| formula | space group | functional | result |
|---|---|---|---|
| Ag2AlBO4 | I-4, No. 82 | r²SCAN | stiffness matrix element C16 -3.7 GPa |
| CaFe2Ti2(PO4)6 | R3, No. 146 | r2SCAN+U and HSE06 | stiffness matrix element C11 110 GPa; stiffness matrix element C12 1.3 GPa; stiffness matrix element C13 50.9 GPa; stiffness matrix element C33 159 GPa; stiffness matrix element C44 60.1 GPa; stiffness matrix element C14 -7.6 GPa |
| Y3RuO7 | C2221, No. 20 | r2SCAN and HSE06 | stiffness matrix element C44 99.4 GPa; stiffness matrix element C55 90.2 GPa; stiffness matrix element C66 85.2 GPa |
| Zn4O3S | I-42m | r²SCAN | stiffness matrix element C11 159 GPa; stiffness matrix element C12 113 GPa; stiffness matrix element C13 113 GPa; stiffness matrix element C33 147 GPa; stiffness matrix element C44 60.9 GPa; stiffness matrix element C66 61.0 GPa |
| MnTi3V2(PO4)6 | R3, No. 146 | r2SCAN+U and HSE06 | stiffness matrix element C11 223 GPa; stiffness matrix element C12 103 GPa; stiffness matrix element C13 86.8 GPa; stiffness matrix element C33 177 GPa; stiffness matrix element C44 64.9 GPa; stiffness matrix element C14 -0.5 GPa |
| Zn3BeTe4 | P-43m, No. 215 | r2SCAN+rVV10 and r2SCAN | stiffness matrix element C11 79.5 GPa; stiffness matrix element C12 41.8 GPa; stiffness matrix element C44 37.3 GPa |
| In2TeO6 | P321, No. 150 | r²SCAN | stiffness matrix element C11 268 GPa; stiffness matrix element C12 120 GPa; stiffness matrix element C13 128 GPa; stiffness matrix element C33 211 GPa; stiffness matrix element C44 74.1 GPa; stiffness matrix element C14 0.8 GPa |
| Ag2InBSe4 | I-4 | r²SCAN | stiffness matrix element C11 82.0 GPa; stiffness matrix element C12 52.5 GPa; stiffness matrix element C13 54.2 GPa; stiffness matrix element C33 74.0 GPa; stiffness matrix element C44 11.1 GPa; stiffness matrix element C66 23.4 GPa |
| La4O4SeS2 | Amm2, No. 38 | r²SCAN | stiffness matrix element C44 47.5 GPa; stiffness matrix element C55 12.5 GPa; stiffness matrix element C66 49.5 GPa |
| AlPS4 | I-4, No. 82 | r²SCAN | stiffness matrix element C16 1.8 GPa |
| Ga5As2PS3 | Pmm2 | r²SCAN | stiffness matrix element C11 129 GPa; stiffness matrix element C12 11.5 GPa; stiffness matrix element C13 34.3 GPa; stiffness matrix element C22 116 GPa; stiffness matrix element C23 32.2 GPa; stiffness matrix element C33 81.3 GPa |
| MgIn2HfO6 | R3 | r²SCAN | stiffness matrix element C15 -4.5 GPa |
| Ga2AlN3 | Imm2, No. 44 | r²SCAN | stiffness matrix element C11 398 GPa; stiffness matrix element C12 52.9 GPa; stiffness matrix element C13 156 GPa; stiffness matrix element C22 396 GPa; stiffness matrix element C23 156 GPa; stiffness matrix element C33 291 GPa |
| MgGaVO4 | P4122, No. 91 | r2SCAN+U and HSE06 | stiffness matrix element C11 348 GPa; stiffness matrix element C12 99.0 GPa; stiffness matrix element C13 140 GPa; stiffness matrix element C33 287 GPa; stiffness matrix element C44 103 GPa; stiffness matrix element C66 74.5 GPa |
| CsSi(P2O7)F | P21, No. 4 | r²SCAN | stiffness matrix element C11 152 GPa; stiffness matrix element C12 27.5 GPa; stiffness matrix element C13 18.1 GPa; stiffness matrix element C22 56.7 GPa; stiffness matrix element C23 26.9 GPa; stiffness matrix element C33 49.3 GPa |
| Li2SiO3 | Cmc21, No. 36 | r²SCAN | stiffness matrix element C44 76.1 GPa; stiffness matrix element C55 57.5 GPa; stiffness matrix element C66 42.0 GPa |
| ZnMnGa4S8 | C2, No. 5 | r2SCAN and HSE06 | stiffness matrix element C46 0.0 GPa |
| Sr2GeSe4 | P21, No. 4 | r2SCAN+rVV10 and r2SCAN | stiffness matrix element C46 -0.6 GPa |
| AlCr2VO6 | R3, No. 146 | r2SCAN+U and HSE06 | stiffness matrix element C11 397 GPa; stiffness matrix element C12 154 GPa; stiffness matrix element C13 160 GPa; stiffness matrix element C33 385 GPa; stiffness matrix element C44 130 GPa; stiffness matrix element C14 -4.2 GPa |
| Ca2LaTaN4 | Pmn21 | r²SCAN | stiffness matrix element C11 154 GPa; stiffness matrix element C12 105 GPa; stiffness matrix element C13 87.9 GPa; stiffness matrix element C22 144 GPa; stiffness matrix element C23 80.4 GPa; stiffness matrix element C33 83.2 GPa |
| KLaP4O12 | P21, No. 4 | r²SCAN | stiffness matrix element C46 -2.5 GPa |
| Cu2InGaTe4 | I-4, No. 82 | r2SCAN+rVV10 and r2SCAN | stiffness matrix element C16 0.4 GPa |
| BaGa2O3S | Imm2, No. 44 | r²SCAN | stiffness matrix element C44 35.5 GPa; stiffness matrix element C55 39.3 GPa; stiffness matrix element C66 25.4 GPa |
| Cd2OS | Cm, No. 8 | r²SCAN | stiffness matrix element C46 5.1 GPa |
| Cu2Ga2Se3S | C2, No. 5 | r²SCAN | stiffness matrix element C44 45.5 GPa; stiffness matrix element C55 29.9 GPa; stiffness matrix element C66 47.7 GPa; stiffness matrix element C15 -11.6 GPa; stiffness matrix element C25 0.7 GPa; stiffness matrix element C35 12.3 GPa |
| SrCaSn2O6 | Pmn21 | r²SCAN | stiffness matrix element C11 282 GPa; stiffness matrix element C12 100 GPa; stiffness matrix element C13 106 GPa; stiffness matrix element C22 280 GPa; stiffness matrix element C23 115 GPa; stiffness matrix element C33 267 GPa |
| MnGaTaO6 | P42nm | r2SCAN+U and HSE06 | stiffness matrix element C11 308 GPa; stiffness matrix element C12 205 GPa; stiffness matrix element C13 160 GPa; stiffness matrix element C33 481 GPa; stiffness matrix element C44 126 GPa; stiffness matrix element C66 218 GPa |
| MnFe(PO4)2 | Pmn21 | r2SCAN+U and HSE06 | stiffness matrix element C11 164 GPa; stiffness matrix element C12 -8.8 GPa; stiffness matrix element C13 -1.2 GPa; stiffness matrix element C22 148 GPa; stiffness matrix element C23 36.7 GPa; stiffness matrix element C33 118 GPa |
| MgMnTi(PO4)3 | Cc, No. 9 | PBEsol+U | stiffness matrix element C46 -1.6 GPa |
| Ag3WO3F3 | R3, No. 146 | r²SCAN | stiffness matrix element C11 104 GPa; stiffness matrix element C12 81.2 GPa; stiffness matrix element C13 44.5 GPa; stiffness matrix element C33 52.3 GPa; stiffness matrix element C44 6.7 GPa; stiffness matrix element C14 -1.9 GPa |
| KAg2PS4 | I-42m, No. 121 | r²SCAN | stiffness matrix element C11 72.5 GPa; stiffness matrix element C12 48.4 GPa; stiffness matrix element C13 34.0 GPa; stiffness matrix element C33 38.7 GPa; stiffness matrix element C44 16.4 GPa; stiffness matrix element C66 25.8 GPa |
| Zr2Pd2InSb | I-42d | r²SCAN | stiffness matrix element C11 192 GPa; stiffness matrix element C12 93.2 GPa; stiffness matrix element C13 93.5 GPa; stiffness matrix element C33 188 GPa; stiffness matrix element C44 64.5 GPa; stiffness matrix element C66 64.4 GPa |